{"formula": "reaction Ru(CH2CHCH2)2(cod)* → Ru(CH2CHCH2)(cod)* + CH2CHCH2* on Ru(0001) precovered with 7.5 O per nm²", "case": "1.59 nm² cell, cod: 1,5-cyclooctadiene", "xc": "harmonic transition-state theory on rev-vdW-DF2", "remark": "this method missed its lab check on clean surfaces' barriers; the saddle is mainly another motion than the bond's breaking; may be too fast, as any rise to the separated fragments isn't counted", "log₁₀ of the forward rate constant kf (s⁻¹) at 200 °C": -0.1, "log₁₀ of the forward rate constant kf (s⁻¹) at 300 °C": 2.3, "log₁₀ of the forward rate constant kf (s⁻¹) at 400 °C": 3.9}
{"formula": "Mo3Si(110) surface reaction SiHI2* → SiI2* + H* (Si-terminated slab, 11.8 at./nm² of preadsorbed Si)", "case": "surface cell area 1.35 nm²", "xc": "harmonic transition-state theory on RPBE//rev-vdW-DF2", "log₁₀ of the forward rate constant kf (s⁻¹) at 200 °C": 5.7, "log₁₀ of the forward rate constant kf (s⁻¹) at 300 °C": 6.9, "log₁₀ of the forward rate constant kf (s⁻¹) at 400 °C": 7.8}
{"formula": "surface reaction Ir(hfac)(CO)2* -> Ir(CF3C(O)CC(CF3)O)(CO)2* + H* over the (111) facet of Ir precovered with 23.0 B per nm²", "case": "1.61 nm² cell, hfac: hexafluoroacetylacetonate", "xc": "harmonic transition-state theory on r2SCAN+rVV10//rev-vdW-DF2", "remark": "the same calculation in rev-vdW-DF2 missed its lab check on clean surfaces' barriers; the surface itself rearranges; the layer rearranges into a higher form than its reference, and a lower one may exist; the layer has a lower arrangement that the search missed; the search may have missed a lower arrangement of the layer; may be too fast, as any rise to the separated fragments isn't counted", "log₁₀ of the forward rate constant kf (s⁻¹) at 200 °C": -7.8, "log₁₀ of the forward rate constant kf (s⁻¹) at 300 °C": -3.9, "log₁₀ of the forward rate constant kf (s⁻¹) at 400 °C": -1.3}
{"formula": "dissociation of adsorbed CHCHCCHC into adsorbed CHCHCCH and adsorbed carbon on the Mo/Si-terminated tetragonal MoSi2(110) surface", "xc": "harmonic transition-state theory on optB88-vdW//rev-vdW-DF2", "remark": "the same calculation in rev-vdW-DF2 missed its lab check on barriers", "log₁₀ of the forward rate constant kf (s⁻¹) at 200 °C": -0.8, "log₁₀ of the forward rate constant kf (s⁻¹) at 300 °C": 1.6, "log₁₀ of the forward rate constant kf (s⁻¹) at 400 °C": 3.3, "log10 of the backward rate constant in site⁻¹ s⁻¹ at 300 °C and unit coverages": 0.7}
{"formula": "the reaction CH3CH(CH3)OH* → CH3CH(CH3)O* + H* on Mo(110) precovered with 1.1 PhMe per nm²", "case": "1.75 nm² cell", "xc": "harmonic transition-state theory on RPBE//rev-vdW-DF2", "remark": "may be too fast, as any rise to the separated fragments isn't counted", "log₁₀ of the forward rate constant kf (s⁻¹) at 200 °C": 10.0, "log₁₀ of the forward rate constant kf (s⁻¹) at 300 °C": 10.5, "log₁₀ of the forward rate constant kf (s⁻¹) at 400 °C": 10.9}
{"formula": "elementary step Rh(acac)(CO)2* → Rh(CO)2* + acac* on Rh(111) predosed with Zn to 15.9 per nm²", "case": "1.57 nm² cell, acac: acetylacetonate", "xc": "harmonic transition-state theory on optB88-vdW//rev-vdW-DF2", "remark": "the same calculation in rev-vdW-DF2 missed its lab check on clean surfaces' barriers; the saddle is mainly another motion than the bond's breaking; may be too fast, as any rise to the separated fragments isn't counted", "log₁₀ of the forward rate constant kf (s⁻¹) at 200 °C": 11.4, "log₁₀ of the forward rate constant kf (s⁻¹) at 300 °C": 11.8, "log₁₀ of the forward rate constant kf (s⁻¹) at 400 °C": 12.1, "log10 of the fraction of gas-phase collisions with the surface that lead to reaction at 300 °C": 0.0}
{"formula": "the reaction CH2NH* → CH2N* + H* on Co/Si-terminated CoSi2(110)", "xc": "harmonic transition-state theory on RPBE//rev-vdW-DF2", "log₁₀ of the forward rate constant kf (s⁻¹) at 200 °C": -0.6, "log₁₀ of the forward rate constant kf (s⁻¹) at 300 °C": 1.8, "log₁₀ of the forward rate constant kf (s⁻¹) at 400 °C": 3.4, "log10 of the backward rate constant in site⁻¹ s⁻¹ at 300 °C and unit coverages": 4.2, "log10 of the fraction of gas-phase collisions with the surface that lead to reaction at 300 °C": -4.5}
{"formula": "the reaction HCN* → CH* + N* on Al/Cu-terminated θ-CuAl2(101)", "xc": "harmonic transition-state theory on r2SCAN+rVV10//rev-vdW-DF2", "remark": "the same calculation in rev-vdW-DF2 missed its lab check on barriers; the surface itself rearranges", "log₁₀ of the forward rate constant kf (s⁻¹) at 200 °C": 4.6, "log₁₀ of the forward rate constant kf (s⁻¹) at 300 °C": 6.1, "log₁₀ of the forward rate constant kf (s⁻¹) at 400 °C": 7.2, "log10 of the backward rate constant in site⁻¹ s⁻¹ at 300 °C and unit coverages": 0.6, "log10 of the fraction of gas-phase collisions with the surface that lead to reaction at 300 °C": 0.0}
{"formula": "dissociation AlH(Me-amd)* → AlH* + Me-amd* on the Al/Ru-terminated RuAl(110) surface", "case": "Me-amd: N,N'-dimethylacetamidinate", "xc": "harmonic transition-state theory on RPBE//rev-vdW-DF2", "remark": "only an estimate, as no saddle converged", "log₁₀ of the forward rate constant kf (s⁻¹) at 200 °C": -9.7, "log₁₀ of the forward rate constant kf (s⁻¹) at 300 °C": -6.2, "log₁₀ of the forward rate constant kf (s⁻¹) at 400 °C": -3.7, "log10 of the backward rate constant in site⁻¹ s⁻¹ at 300 °C and unit coverages": 6.8}
{"formula": "decomposition of SiH3Cl* into SiH3* and Cl* over Si-terminated C54 TiSi2(111) with CH3CH(CH3)O preadsorbed at 4.4 × 10¹⁴ cm⁻²", "case": "surface cell area 1.36 nm²", "xc": "harmonic transition-state theory on r2SCAN+rVV10//rev-vdW-DF2", "remark": "the same calculation in rev-vdW-DF2 missed its lab check on clean surfaces' barriers; the surface itself rearranges; the layer rearranges into a lower form than its reference; an adsorbed state may be short-lived; the layer has a lower arrangement that the search missed; the saddle has no imaginary mode on a rigid slab; counts from the reactant's rearranged layer; the top may be too high, as its layer is in a higher form than the reactant's; the search may have missed a lower arrangement of the layer; further bonds break past the saddle", "log₁₀ of the forward rate constant kf (s⁻¹) at 200 °C": 1.2, "log₁₀ of the forward rate constant kf (s⁻¹) at 300 °C": 2.6, "log₁₀ of the forward rate constant kf (s⁻¹) at 400 °C": 3.7}
{"formula": "reaction Zr(CH3)* + H* → Zr* + CH4* on Al-terminated D023-ZrAl3(110)", "xc": "harmonic transition-state theory on optB88-vdW//rev-vdW-DF2", "remark": "the same calculation in rev-vdW-DF2 missed its lab check on barriers; the saddle is only one stage's, and another may be higher; a lower minimum lies just before the saddle; DFT didn't follow the whole path", "log10 of the forward rate constant in s⁻¹ at 200 °C, per site at unit coverages": 5.7, "log10 of the forward rate constant in s⁻¹ at 300 °C, per site at unit coverages": 6.8, "log10 of the forward rate constant in s⁻¹ at 400 °C, per site at unit coverages": 7.5}
{"formula": "dissociation of adsorbed TiCl4 into adsorbed TiCl3 and Cl on the Ti-covered, Al-terminated Al3Ti(110) surface (17.9 Ti nm⁻²)", "case": "surface cell area 1.4 nm²", "xc": "harmonic transition-state theory on rev-vdW-DF2", "remark": "this method missed its lab check on clean surfaces' barriers; the surface itself rearranges; the program warned about an electronic state; it may split as it lands; may be too fast, as any rise to the separated fragments isn't counted", "log₁₀ of the forward rate constant kf (s⁻¹) at 200 °C": 12.2, "log₁₀ of the forward rate constant kf (s⁻¹) at 300 °C": 12.3, "log₁₀ of the forward rate constant kf (s⁻¹) at 400 °C": 12.3}